Relaxed structures from a DFT study of these cases:
- a C dangling bond (backed by three Si) with added OH near the interface of Al2O3 on 4H-SiC(0001)
- a C dangling bond (backed by three Si) near the interface of Al2O3 on 4H-SiC(0001)

They can include metastable forms and reference structures, such as a clean host or a free molecule. Learned potentials proposed many of the starting structures, and made any amorphous part.

A periodic cell (Al50C75H4O82Si75, charge -1, net moment 1 μB), relaxed in HSE06:
286
Lattice="11.0974 0 0 -0.4268 11.0892 0 0.2194 0.2714 24.2736" pbc="T T T"
C 8.11 0.783 0.123
C 4.211 4.377 0.063
C 10.271 3.041 0.234
C 7.259 3.718 0.234
C 0.369 8.159 0.207
C 5.533 9.618 0.217
C 0 0.063 0.327
C 5.072 1.481 0.306
C 2.092 2.144 0.299
C 1.226 5.171 0.324
C 6.432 6.656 0.26
C 3.364 7.506 0.256
C 8.617 8.903 0.285
C 2.508 10.411 0.33
C 9.402 5.95 0.444
Si 4.691 6.117 0.742
Si 6.435 0.249 0.828
Si 8.552 2.498 0.806
Si 5.542 3.252 0.823
Si 2.576 3.882 0.828
Si 6.84 8.383 0.834
Si 7.672 5.419 0.92
Si 1.648 6.949 0.86
Si 3.879 9.18 0.941
Si 0.81 9.832 0.927
Si 8.934 10.663 0.866
Si 3.376 1.033 1.019
Si 0.416 1.804 0.958
Si 9.853 7.666 1.001
Si 10.65 4.69 1.058
C 6.41 0.285 2.741
C 8.543 2.501 2.743
C 5.538 3.243 2.74
C 4.677 6.189 2.689
C 6.852 8.422 2.743
C 0.414 1.774 2.835
C 2.557 3.969 2.755
C 7.678 5.449 2.805
C 1.699 6.933 2.766
C 3.84 9.174 2.803
C 0.85 9.89 2.806
C 8.969 10.655 2.769
C 3.418 1.019 2.86
C 10.667 4.715 2.89
C 9.826 7.683 2.856
Si 1.698 0.531 3.443
Si 9.806 1.285 3.427
Si 6.836 2.015 3.375
Si 3.849 2.763 3.422
Si 8.946 4.212 3.445
Si 5.963 4.967 3.388
Si 2.99 5.698 3.378
Si 8.107 7.181 3.426
Si 5.133 7.912 3.37
Si 2.135 8.657 3.422
Si 10.238 9.418 3.438
Si 7.264 10.147 3.394
Si 4.292 10.887 3.435
Si 0.87 3.485 3.456
Si 0.009 6.452 3.463
C 1.714 0.536 5.324
C 9.818 1.289 5.32
C 6.835 2.021 5.284
C 3.856 2.767 5.313
C 0.875 3.499 5.337
C 8.965 4.233 5.33
C 5.976 4.981 5.289
C 3 5.715 5.288
C 0.017 6.459 5.338
C 8.115 7.196 5.315
C 5.134 7.925 5.279
C 2.147 8.666 5.312
C 10.25 9.425 5.32
C 7.266 10.151 5.291
C 4.287 10.889 5.316
Si 6.418 0.295 5.928
Si 3.428 1.037 5.932
Si 0.437 1.773 5.944
Si 8.533 2.514 5.946
Si 5.566 3.26 5.928
Si 2.581 3.999 5.945
Si 7.685 5.473 5.938
Si 4.704 6.209 5.929
Si 1.728 6.943 5.946
Si 9.826 7.697 5.94
Si 6.835 8.429 5.931
Si 3.86 9.161 5.931
Si 0.867 9.9 5.941
Si 8.968 10.653 5.936
Si 10.683 4.731 5.951
C 6.419 0.3 7.809
C 3.437 1.045 7.811
C 0.451 1.779 7.822
C 8.538 2.524 7.831
C 5.58 3.273 7.815
C 2.588 4.005 7.831
C 10.689 4.74 7.83
C 7.702 5.487 7.82
C 4.715 6.221 7.823
C 1.735 6.946 7.831
C 9.835 7.706 7.813
C 6.841 8.44 7.818
C 3.864 9.172 7.821
C 0.881 9.9 7.818
C 8.978 10.659 7.813
Si 5.15 1.547 8.434
Si 10.257 3.009 8.44
Si 10.699 11.134 8.437
Si 8.116 0.792 8.452
Si 2.164 2.279 8.452
Si 7.278 3.782 8.484
Si 4.299 4.495 8.465
Si 1.303 5.226 8.474
Si 9.409 5.989 8.457
Si 6.427 6.714 8.469
Si 3.439 7.453 8.47
Si 0.449 8.175 8.458
Si 8.552 8.935 8.451
Si 5.566 9.669 8.473
Si 2.586 10.411 8.452
C 8.109 0.794 10.34
C 5.157 1.564 10.296
C 10.258 3.006 10.311
C 9.434 6.017 10.326
C 0.468 8.17 10.345
C 8.558 8.953 10.324
C 2.593 10.428 10.344
C 10.716 11.127 10.312
C 2.177 2.288 10.354
C 7.296 3.813 10.403
C 4.306 4.494 10.362
C 1.306 5.218 10.378
C 6.439 6.724 10.352
C 3.438 7.461 10.366
C 5.564 9.677 10.378
Si 3.47 1.066 10.941
Si 0.454 1.774 10.892
Si 8.55 2.52 10.898
Si 0.898 9.89 10.946
Si 8.994 10.671 10.922
Si 6.392 0.322 10.981
Si 5.593 3.268 10.988
Si 2.6 4.007 10.972
Si 10.664 4.743 10.954
Si 4.739 6.231 10.96
Si 1.738 6.934 10.987
Si 9.846 7.742 10.973
Si 6.856 8.448 11.002
Si 3.858 9.19 10.989
Si 7.763 5.573 11.061
H 0.455 1.743 12.369
O 8.499 2.437 12.549
O 10.544 4.691 12.537
H 4.711 6.21 12.451
O 9.137 10.774 12.548
O 6.21 0.427 12.61
O 3.594 1.133 12.595
O 5.59 3.155 12.641
O 2.703 4.01 12.643
O 1.846 6.901 12.646
O 9.771 7.945 12.62
O 6.913 8.365 12.597
O 3.736 9.307 12.637
O 0.904 9.696 12.584
O 7.972 5.807 12.673
Al 8.134 7.538 13.553
Al 4.304 10.967 13.575
Al 9.634 1.105 13.74
Al 6.939 2.345 13.67
Al 3.732 2.739 13.705
Al 9.402 4.151 13.744
Al 2.101 8.572 13.676
Al 10.255 9.507 13.708
Al 2.565 5.464 13.932
O 10.36 2.683 14.216
O 10.59 11.219 14.392
O 8.021 1.048 14.545
O 7.766 3.787 14.539
O 4.998 1.75 14.62
O 8.765 8.988 14.614
O 2.816 10.269 14.637
O 2.158 1.847 14.686
O 3.848 4.344 14.74
O 2.944 7.141 14.717
O 0.581 8.91 14.811
Al 1.188 11.149 14.907
O 1.238 4.653 14.951
Al 0.784 2.889 15.053
O 9.731 5.317 15.124
O 5.323 10.375 15.095
O 7.621 6.939 15.211
Al 7.801 5.228 15.637
Al 6.775 11.227 15.757
Al 0.139 5.607 15.978
Al 3.985 9.645 16.065
Al 8.2 8.45 16.226
Al 4.912 1.511 16.361
Al 4.434 4.461 16.395
O 6.207 4.513 16.49
Al 2.886 7.236 16.483
O 1.027 6.985 16.595
O 0.181 2.415 16.671
Al 0.472 8.732 16.661
O 0.772 10.854 16.677
O 6.619 1.581 16.759
O 4.589 8.028 16.857
O 2.412 8.979 16.853
O 7.413 10.071 16.919
O 3.749 11.15 17.049
O 9.772 8.581 17.09
O 4.14 2.867 17.193
O 3.242 5.595 17.246
O 8.544 4.885 17.31
Al 7.288 3.251 17.438
O 0.276 4.852 17.646
O 7.297 7.487 17.721
Al 0.477 1.074 17.82
Al 10.318 3.451 17.802
Al 2.176 10.606 17.807
O 8.843 2.512 18.004
Al 5.643 7.803 18.272
O 2.159 1.194 18.436
Al 1.872 5.247 18.422
Al 8.429 6.304 18.41
O 0.591 8.994 18.625
O 9.883 11.179 18.639
Al 3.477 2.319 18.742
Al 7.143 10.338 18.689
Al 9.905 8.987 18.896
O 6.537 3.506 18.99
O 5.57 9.53 18.973
O 10.96 2.494 19.229
O 2.414 3.694 19.206
O 9.704 7.138 19.321
Al 9.309 1.402 19.385
O 2.737 10.066 19.352
O 7.505 0.849 19.495
O 4.767 1.293 19.584
O 5.338 6.471 19.551
O 8.241 9.347 19.605
O 1.694 6.52 19.67
Al 1.819 8.479 19.82
Al 4.334 10.559 19.775
O 7.97 5.496 19.883
Al 6.269 4.939 20.09
Al 6.221 2.234 20.18
Al 1.306 2.856 20.393
O 3.418 8.245 20.614
O 5.128 3.663 20.859
Al 9.342 6.285 20.905
O 1.303 1.18 21.078
O 0.533 4.276 21.131
Al 4.419 6.969 21.051
O 10.194 9.599 21.069
O 9.582 1.098 21.22
Al 1.453 5.857 21.393
Al 8.47 9.223 21.405
O 1.357 9.055 21.535
O 4.464 10.394 21.549
Al 10.625 11.264 21.486
O 3.331 5.674 21.634
O 7.359 2.446 21.674
O 10.956 6.851 21.703
O 8.293 7.474 21.74
O 2.728 2.91 21.82
O 6.518 5.309 21.943
O 5.713 7.943 21.895
O 7.215 10.393 21.965
O 9.205 4.757 22.073
Al 2.985 9.395 22.061
Al 4.015 4.08 22.195
Al 8.194 0.992 22.348
Al 7.619 4.026 22.53
Al -0.07 8.499 22.477
Al 5.718 9.627 22.521
Al 6.897 6.878 22.603
Al 2.125 1.491 22.729
Al 10.777 4.239 22.713
H 4.77 0.947 22.821
O 5.159 1.779 23.133
O 0.462 0.528 23.19
O 1.133 5.269 23.213
O 3.503 8.125 23.172
O 9.308 9.231 23.181
O 2.619 10.929 23.151
H 9.669 6.271 23.63
